DFT results

transition-state theory on r2SCAN+rVV10 gives (ethylcyclopentadienyl)(pyrrolyl)ruthenium adsorbed on a full inhibitor layer of acetic acid (bound by AcOH → C2H3O2* + ½ H2; 5.6 per nm²) on clean (100) surface of TiN (1.78 nm² periodic slab, gas held at 10 Pa) (remark: not checked against measurements; its electronic state is in doubt; with estimated vibrations) a log10(equilibrium coverage) of the molecularly adsorbed species at 250 °C, as a fraction of sites and with reactions neglected of -9.1.

transition-state theory on rev-vdW-DF2//r2SCAN+rVV10 predicts that TiI4 adsorbed on a full inhibitor layer of aniline (bound by aniline → C6H6N* + ½ H2; 5.4 per nm²) on clean Cu(111) surface (1.48 nm² periodic slab, gas held at 10 Pa) (remark: not checked against measurements; with estimated vibrations) has a log10(equilibrium coverage) of the molecularly adsorbed species at 400 °C, as a fraction of sites and with reactions neglected of -11.2.

transition-state theory on optB88-vdW//r2SCAN+rVV10 predicts that Co(CO)3(NO) adsorbed on a full inhibitor layer of (dimethylamino)trimethylsilane (bound by SiMe3(NMe2) + H* → SiC3H9* + C2H7N; 0.7 per nm²) on methyl-functionalized amorphous SiO₂ (model of SiOCH) with 2.8 Si-CH₃/nm² and 1.4 OH/nm² (1.45 nm² periodic slab, gas held at 10 Pa) (remark: not checked against measurements; one patch of a glass that a learned potential made; the slab may have a lower form; with estimated vibrations) has a log10(equilibrium coverage) of the molecularly adsorbed species at 250 °C, as a fraction of sites and with reactions neglected of -6.6.

transition-state theory on optB88-vdW//r2SCAN+rVV10 predicts that HfI4 adsorbed on a full inhibitor layer of bis(dimethylamino)dimethylsilane (bound by SiMe2(NMe2)2 + H* → SiC4H12N* + C2H7N; 1.7 per nm²), less one molecule per cell, on amorphous HfO2 with 6.7 OH per nm² (1.19 nm² cell, gas at 10 Pa) (remark: not checked against measurements; one patch of a glass that a learned potential made; with estimated vibrations) has a log10(equilibrium coverage) of the molecularly adsorbed species at 250 °C, as a fraction of sites and with reactions neglected of -1.5.

transition-state theory on rev-vdW-DF2//r2SCAN+rVV10 predicts that RuO4 adsorbed on a full inhibitor layer of (dimethylamino)dimethyl(octyl)silane (bound by SiMe2(nOct)(NMe2) → SiC12H28N* + ½ H2; 1.9 per nm²), less one molecule per cell, on clean Ru(0001) surface (1.57 nm² periodic slab, gas held at 10 Pa) (remark: not checked against measurements; the reference layer relaxed to a lower form; with estimated vibrations) has a log10(equilibrium coverage) of the molecularly adsorbed species at 250 °C, as a fraction of sites and with reactions neglected of 0.0.

transition-state theory on rev-vdW-DF2//r2SCAN+rVV10 gives bis(ethylbenzene)molybdenum adsorbed on a full inhibitor layer of aniline (bound by aniline → C6H6N* + ½ H2; 2.7 per nm²) on clean W(110) surface (1.48 nm² periodic slab, gas held at 10 Pa) (remark: not checked against measurements; a structure isn't fully relaxed; with estimated vibrations) a log10(equilibrium coverage) of the molecularly adsorbed species at 250 °C, as a fraction of sites and with reactions neglected of -7.2.